First-principles data

## ZrTe5 (zirconium telluride) in Cmcm, Sn substituting for Zr (Sn_Zr), 1 out of 6
r²SCAN+rVV10 results
remark: doubtful
substitution energy E_sub: 4.34 eV

## MnFeNi2 in R3m, (11-20) surface, 7.3 Å film
optPBE-vdW results
remark: doubtful
D(E) averaged from about 0.2 eV below to about 0.2 eV above E_F: 1.286 states/eV per atom
spin polarisation near the Fermi level: -25.72 %
highest spin moment of any atom: 3.180 μB